Calculations on Ag2 O12 P4 Sr1 (P4/nbm, tetragonal) with r2SCAN shifted to the HSE06 gap yield a long-wavelength index of refraction of 1.66, an ε_∞ of 2.76, an index of refraction n for 589 nm light of 1.67, an optical birefringence (λ → ∞) of 0.023, a Δn(589 nm) of 0.024 and a reciprocal dispersive power of 69.

Calculations on Ca2 Cr1 F6 (P21/c, monoclinic) with r2SCAN+U shifted to the HSE06 gap yield a long-wavelength index of refraction of 1.41, an ε_∞ of 2.00, an index of refraction n for 589 nm light of 1.42, an optical birefringence (λ → ∞) of 0.017, a Δn(589 nm) of 0.017 and a reciprocal dispersive power of 78.

Calculations on Nb2 S11 Tl4 (P-1, triclinic) with r2SCAN+rVV10 shifted to the HSE06 gap yield a long-wavelength index of refraction of 2.78, an ε_∞ of 7.72, an index of refraction n for 589 nm light of 3.35, an optical birefringence (λ → ∞) of 0.052, a Δn(589 nm) of 0.339 and a direct absorption onset at α = 1 μm⁻¹ of 1.91 eV.

With r2SCAN shifted to the HSE06 gap, we obtain for Na2UTiSe4 (P2/m) a long-wavelength index of refraction of 3.04, an ε_∞ of 9.23, an index of refraction n for 589 nm light of 2.21, an optical birefringence (λ → ∞) of 1.062, a Δn(589 nm) of 0.429 and a direct absorption onset at α = 1 μm⁻¹ of 1.14 eV.

Calculations on C3H9N3O2 (P212121) with r2SCAN+rVV10 shifted to the HSE06 gap yield a long-wavelength index of refraction of 1.61, an ε_∞ of 2.58, an index of refraction n for 589 nm light of 1.62, an optical birefringence (λ → ∞) of 0.188, a Δn(589 nm) of 0.200 and a reciprocal dispersive power of 52.

Calculations on As2 Ca1 O6 (P-31m, trigonal) with r2SCAN shifted to the HSE06 gap yield a long-wavelength index of refraction of 1.81, an ε_∞ of 3.27, an index of refraction n for 589 nm light of 1.83, an optical birefringence (λ → ∞) of 0.053, a Δn(589 nm) of 0.057 and a reciprocal dispersive power of 57. Experimentally, it has a refractive index of 1.629 (at 589 nm, least principal value).

Calculations on Cl2 Cr3 H6 Ni1 O6 (R-3m, rhombohedral) with r2SCAN+U shifted to the HSE06 gap yield a long-wavelength index of refraction of 1.76, an ε_∞ of 3.11, an index of refraction n for 589 nm light of 1.80, an optical birefringence (λ → ∞) of 0.014, a Δn(589 nm) of 0.015 and a reciprocal dispersive power of 33.

With r2SCAN+rVV10 shifted to the HSE06 gap, we obtain for K3 Nd1 Pm2 Te6 (C2/m, monoclinic) a long-wavelength index of refraction of 2.51, an ε_∞ of 6.31, an index of refraction n for 589 nm light of 2.86, an optical birefringence (λ → ∞) of 0.185, a Δn(589 nm) of 0.349 and a direct absorption onset at α = 1 μm⁻¹ of 2.66 eV.

Calculations on Ag2 H1 O14 P4 Rb3 (P-1, triclinic) with r2SCAN shifted to the HSE06 gap yield a long-wavelength index of refraction of 1.80, an ε_∞ of 3.24, an index of refraction n for 589 nm light of 2.15, an optical birefringence (λ → ∞) of 0.552, a Δn(589 nm) of 1.303 and a direct absorption onset at α = 1 μm⁻¹ of 2.45 eV.

With r2SCAN shifted to the HSE06 gap, we obtain for Ba3 O5 Sc2 Te1 (P4/mmm, tetragonal) a long-wavelength index of refraction of 2.20, an ε_∞ of 4.83, an index of refraction n for 589 nm light of 2.29, an optical birefringence (λ → ∞) of 0.049, a Δn(589 nm) of 0.058 and a direct absorption onset at α = 1 μm⁻¹ of 3.04 eV.

Calculations on O8 Re1 Y3 (P21/c, monoclinic) with r2SCAN shifted to the HSE06 gap yield a long-wavelength index of refraction of 2.32, an ε_∞ of 5.36, an index of refraction n for 589 nm light of 2.45, an optical birefringence (λ → ∞) of 0.042, a Δn(589 nm) of 0.050 and a reciprocal dispersive power of 12.

Calculations on Ag1 Se7 Si1 Y3 (P63, hexagonal) with r2SCAN shifted to the HSE06 gap yield a long-wavelength index of refraction of 2.77, an ε_∞ of 7.69, an index of refraction n for 589 nm light of 3.01, an optical birefringence (λ → ∞) of 0.043, a Δn(589 nm) of 0.070 and a direct absorption onset at α = 1 μm⁻¹ of 2.87 eV.

With r2SCAN+U shifted to the HSE06 gap, we obtain for F4 Rb2 V1 (I4/mmm, tetragonal) a long-wavelength index of refraction of 1.50, an ε_∞ of 2.24, an index of refraction n for 589 nm light of 1.51, an optical birefringence (λ → ∞) of 0.004, a Δn(589 nm) of 0.003 and a reciprocal dispersive power of 73.

Calculations on Ba3 Bi2 O1 (Pbam, orthorhombic) with r2SCAN+rVV10 shifted to the HSE06 gap yield a long-wavelength index of refraction of 3.07, an ε_∞ of 9.41, an index of refraction n for 589 nm light of 3.33, an optical birefringence (λ → ∞) of 0.477, a Δn(589 nm) of 0.251 and a direct absorption onset at α = 1 μm⁻¹ of 1.03 eV.

Calculations on Ac2 O6 S1 (C2/c, monoclinic) with r2SCAN shifted to the HSE06 gap yield a long-wavelength index of refraction of 1.82, an ε_∞ of 3.33, an index of refraction n for 589 nm light of 1.84, an optical birefringence (λ → ∞) of 0.016, a Δn(589 nm) of 0.017 and a reciprocal dispersive power of 61.

With r2SCAN shifted to the HSE06 gap, we obtain for 3R beta-CuSCN (R3m) a long-wavelength index of refraction of 2.13, an ε_∞ of 4.56, an index of refraction n for 589 nm light of 2.23, an optical birefringence (λ → ∞) of 0.618, a Δn(589 nm) of 0.703 and a reciprocal dispersive power of 16.

With r2SCAN shifted to the HSE06 gap, we obtain for Cr2 K3 Na1 O8 (P-3m1, trigonal) a long-wavelength index of refraction of 1.85, an ε_∞ of 3.41, an index of refraction n for 589 nm light of 1.90, an optical birefringence (λ → ∞) of 0.043, a Δn(589 nm) of 0.047 and a reciprocal dispersive power of 20. Experimentally, it has a refractive index of 1.736 (at 589 nm, greatest principal value).

With r2SCAN+rVV10 shifted to the HSE06 gap, we obtain for Pa1 Pm2 Rb2 Se6 (C2/m, monoclinic) a long-wavelength index of refraction of 2.18, an ε_∞ of 4.74, an index of refraction n for 589 nm light of 2.42, an optical birefringence (λ → ∞) of 0.178, a Δn(589 nm) of 0.398 and a direct absorption onset at α = 1 μm⁻¹ of 2.10 eV.

With r2SCAN+rVV10 shifted to the HSE06 gap, we obtain for C5H4AgN2O6Re (P21/c, monoclinic) a long-wavelength index of refraction of 1.84, an ε_∞ of 3.40, an index of refraction n for 589 nm light of 1.90, an optical birefringence (λ → ∞) of 0.159, a Δn(589 nm) of 0.177 and a reciprocal dispersive power of 19.

Calculations on CsRb4P4 (C2/m) with r2SCAN+rVV10 shifted to the HSE06 gap yield a long-wavelength index of refraction of 2.72, an ε_∞ of 7.40, an index of refraction n for 589 nm light of 2.19, an optical birefringence (λ → ∞) of 0.773, a Δn(589 nm) of 0.350 and a direct absorption onset at α = 1 μm⁻¹ of 0.91 eV.

With r2SCAN+rVV10 shifted to the HSE06 gap, we obtain for HgCdS2 (Pnma) a long-wavelength index of refraction of 2.73, an ε_∞ of 7.46, an index of refraction n for 589 nm light of 2.95, an optical birefringence (λ → ∞) of 0.258, a Δn(589 nm) of 0.422 and a direct absorption onset at α = 1 μm⁻¹ of 1.38 eV.

Calculations on Cs1 Fe1 S2 (Immm, orthorhombic) with r2SCAN+rVV10 shifted to the HSE06 gap yield a long-wavelength index of refraction of 2.21, an ε_∞ of 4.86, an index of refraction n for 589 nm light of 2.40, an optical birefringence (λ → ∞) of 0.289, a Δn(589 nm) of 0.390 and a direct absorption onset at α = 1 μm⁻¹ of 2.78 eV.

Calculations on HfSnSe3 (Pnma) with r2SCAN+rVV10 shifted to the HSE06 gap yield a long-wavelength index of refraction of 3.06, an ε_∞ of 9.37, an index of refraction n for 589 nm light of 3.65, an optical birefringence (λ → ∞) of 0.147, a Δn(589 nm) of 0.529 and a direct absorption onset at α = 1 μm⁻¹ of 1.87 eV.

With r2SCAN shifted to the HSE06 gap, we obtain for Bi2(SO4)(TeO3)2 (C2/c) a long-wavelength index of refraction of 2.03, an ε_∞ of 4.13, an index of refraction n for 589 nm light of 2.08, an optical birefringence (λ → ∞) of 0.113, a Δn(589 nm) of 0.127 and a reciprocal dispersive power of 29.